{"compound": "TiHfSr2O6", "space_group": "I4/m", "method": "DFT (r2SCAN)", "volume [Å³ per atom]": 12.8}